| Compound | Space group | System | Method | Remark | Result |
|---|---|---|---|---|---|
| Ca4N2Se | Cmcm | - | rSCAN | - | computed widest gap near the Fermi level 1.172 eV; computed gap between filled and empty levels 1.172 eV |
| In3GaTe2Se2 | Pm | - | rVV10 | - | lowest optical phonon at the zone centre (negative if imaginary) 35.80 cm⁻¹ |
| NiRhF6 | R-3 | - | HSEsol | doubtful | computed widest gap near the Fermi level 1.839 eV |
| Nb3MoRu | Cmcm | (110) surface, 8.7 Å film | r2SCAN+SOC | - | density of states within about 0.2 eV of the Fermi level 0.734 states/eV per atom |
| CuZrP2 | P4/nmm | (100) surface, 5.3 Å film | HSE | doubtful: it includes the strain energy of another functional's geometry | surface energy 1.57 J/m2 |
| Y3Zn2Ga | C2/m | - | r2SCAN+SOC | - | volume 22.7 Å³/atom |
| ScCoGa3 | Pm-3m | - | r2SCAN-L | - | density of states within about 0.4 eV of the Fermi level 0.476 states/eV per atom |
| Hf2NbC3 | P-3m1 | (10-10) surface, 8.4 Å film | GGA-PBEsol | doubtful: the average over energy may be far from the value at the Fermi level itself, and can even change the other way | density of states within about 0.2 eV of the Fermi level 0.335 states/eV per atom |
| Cd2ZrO4 | P4322 | - | HLE17 | - | onset of strong absorption (10 per μm) 4.230 eV; reflectance at 589 nm 11.56 %; refractive index at 589 nm 2.030; extinction coefficient at 589 nm 0.000; refractive index at 193 nm 1.827; extinction coefficient at 193 nm 1.101 |
| Ba3Au2Zn2As4 | C2/m | - | GGA-PBEsol | - | lattice constant a 7.678 Å; lattice constant b 4.438 Å; lattice constant c 16.40 Å; density 7.348 g/cm³; mean distance to the nearest neighbour 2.762 Å; mean distance from Ba to its 12 nearest neighbours 3.451 Å |
| In4Ga4P7As | P1 | point defect V(P)^{0} (site 3 of 7), 32 atoms per supercell, pure elements as reference | GGA-PBEsol | - | formation energy 2.08 eV |
| NaBiZr2O6 | R3 | point defect Sn(Bi), 1 out of 4 | DD-PBE0 | - | computed gap between filled and empty levels 1.786 eV; net spin moment of the cell 1 μB; largest spin moment on one atom 0.224 μB |